When the (10-11) surface of C (R-3) (7.1 Å film, hydrogen-capped) is calculated with HSE06@PBE, the EA is 0.8 eV.